PBE0 predicts that F_O-Si_Ga in β-Ga2O3 in C2/m, monoclinic has a binding energy ((F_O-Si_Ga)⁺² from F_O⁺¹ + Si_Ga⁺¹, positive means attraction) of -0.73 eV.

r²SCAN with HSE06 band edges gives the point defect Ba_K in Ag5KS3 in P-62c, hexagonal (2a site (0, 0, 0), most favorable growth conditions for the defect) a formation energy E_f of the defect with charge +1 for a Fermi level at the top of the valence band of -0.58 eV and a formation energy E_f of the defect with charge 0 for a Fermi level at the top of the valence band of 0.59 eV.

r²SCAN with HSE06 band edges gives the point defect Cl_O in AuLaO in P4/nmm, tetragonal (at the chemical potential limit most favorable to the defect) (remark: The perfect crystal gains by a distortion that a defect or a carrier set off in another calculation, so it is probably unstable at 0 K, and these numbers are for the undistorted form) a formation energy with the Fermi level at midgap of 1.66 eV.

r²SCAN+rVV10 predicts that NiSe2I in C2/m has a calculated band gap E_g of 0.0 eV.